DFT results

Zn2TeSe [P-4m2]
functional: Stillinger-Weber (force field)
energy of mixing ΔE_mix (reference states: ZnTe and ZnSe, both in space group F-43m): 16.91 meV/atom